DFT results

Compound; Space group; Method; Logarithmic average phonon frequency ω_log [meV]; Twice the first moment of the Eliashberg function α²F(ω) [meV²]
yttrium silver silicide YAgSi; P6̄2m, no. 189; PBEsol; 17.9; 72